First-principles data

formula  symmetry  functional  ΘD (elastic) [K]
TiCoGe  P63mc  hybrid DFT (HSE06)  437.6